Calculated properties

cubic perovskite NaNbO$_3$, constrained to the NaWO$_3$ lattice by DFT-LDA => average nearest-neighbour interatomic distance 2.076 Å, Nb-site bond length averaged over the 6 nearest neighbours 1.917 Å
tetragonal Pb$_4$FeRuTa$_2$O$_{12}$ (I4/mmm) by MACE-MPA-0 (machine-learned potential) => V/N 13 Å³ per atom